Computed values

monoclinic AlInSe2 (Cc, monoclinic), neutral Al vacancy defect, 32 atoms per supercell, pure elements as reference by DFT (PBEsol) => ΔEf 2.2 eV
rhombohedral AcKSeTe (R3m, rhombohedral), neutral Ac on the K site, 28 atoms per supercell, pure elements as reference by SCAN+rVV10 (remark: doubtful: it includes the strain energy of another functional's geometry) => ΔEf 0.6 eV
trigonal AlGa4ScN6 (P3m1, trigonal), neutral N vacancy defect (site 4 of 6), 36 atoms per supercell, pure elements as reference by SCAN+rVV10 (remark: doubtful: it includes the strain energy of another functional's geometry) => ΔEf 3.9 eV
tetragonal AlCoV2 (I4/mmm, tetragonal), neutral vanadium vacancy defect (next to 5 Al, 4 Co and 5 V), 32 atoms per supercell, pure elements as reference by MACE-MPA-0 (machine-learned potential) => ΔEf 2.7 eV